Q: What does GGA-PBEsol give for trigonal Ga$_{3}$Al$_{3}$N$_{4}$As$_{2}$ [P3m1, No. 156]?
A: The density is 4.839 g/cm³, the mean distance to the nearest neighbour is 1.998 Å, the lattice constant a is 3.386 Å, the lattice constant c is 17.14 Å and the mean distance from the Al site to its first shell of neighbours is 1.975 Å.

Q: What does GGA-PBEsol give for trigonal CaCd$_{2}$AsBi [P3m1, No. 156]?
A: The density is 6.890 g/cm³, the mean distance to the nearest neighbour is 2.854 Å, the lattice constant a is 4.551 Å, the lattice constant c is 7.375 Å and the mean distance from the Cd site to its first shell of neighbours is 2.949 Å.

Task: estimate the GGA-PBE result for tetragonal VRuLa$_{2}$O$_{6}$ [P4/mmm, No. 123].
Answer: density 7.107 g/cm³, mean distance to the nearest neighbour 2.106 Å, lattice constant a 3.998 Å, lattice constant c 7.684 Å and mean distance from the Ru site to its 6 nearest neighbours 1.992 Å

Q: What does PBE+D3(BJ) give for hexagonal GaBNAs [P$\bar{6}$m2, No. 187]?
A: The density is 4.195 g/cm³, the mean distance to the nearest neighbour is 1.901 Å, the lattice constant a is 3.292 Å, the lattice constant c is 7.146 Å and the mean distance from the As site to its 3 nearest neighbours is 1.901 Å.